DFT results

We ran PBEsol on HSE06 geometries on the Mg–C complex (Mg(Si)–Cᵢ) in 4H-SiC (polytype 4H, quasicubic (k) Si lattice site, defect charge -1, total spin 1/2, point group ≈ Cs) and found that its total carbon spin population is 0.73 electrons, its total magnesium spin population is 0.00 electrons and its total silicon spin population is 0.26 electrons.